DFT results

Crystal & Symmetry & Case & Functional & Lowest q = 0 optical phonon frequency ν$_{opt}$ (minus sign if imaginary) [cm⁻¹] \\
\hline
BaB$_{6}$ & Pm$\bar{3}$m & -3.6% (110) biaxial strain, out-of-plane dimension fixed & PBEsol & 192.5 \\
ordered Ba$_{0.5}$Ca$_{0.5}$HfO$_{3}$ & Fm$\bar{3}$m & - & PBEsol & -183.5 \\
RuPt & R-3m & +1% biaxial strain in the (0001) plane & PET-MAD-S 1.6 (machine-learned potential) & 118.9 \\
CaS$_{2}$ & I4/mmm & - & MACE-MPA-0 (machine-learned potential) & 57.58 \\
Hf4TaC5 & R-3m & - & PET-OMAD-S (machine-learned potential) & 82.95 \\
Al4SbAs3 & P-43m & - & GFN1-xTB (tight binding) & 10.63 \\
InBSBr$_{4}$ & F$\bar{4}$3m & - & PET-MAD-S 1.6 (machine-learned potential) & -63.64 \\
1T-PtSe2 & P-3m1 & -2% biaxial strain in the (0001) plane & vdW-DF-cx & 173.0 \\